Computed values

grain-boundary Pd in fcc Cu, S11 (113)[1-10] symmetric tilt boundary, one solute per 0.85 nm² of boundary area
functional: DFT (r2SCAN)
remark: only its sign was checked against measurements
Rice-Wang ΔW_sep per solute, most favorable free-surface site on either side of the fracture (< 0 embrittling): 0.01 eV
change in work of separation per unit area (solute at its most stable site on either fracture surface): 0.00 J m-2

amorphous In-Ga-Zn oxide (In:Ga:Zn = 1:3:2), O vacancy holding two H (charge +1; as one H on metal and a hydroxyl; the missing O was bonded to 2 Ga and 2 Zn; nearest metals Zn at 1.7 Å, Ga at 1.9 Å, Ga at 2.3 Å, Zn at 2.5 Å and Ga at 3.4 Å)
functional: hybrid DFT (HSE06)
remark: not checked against measurements; a learned potential made the glass; it may ionize in a larger cell
excess energy over the mean of the next higher and next lower charge states (positive means never the ground state): 1.38 eV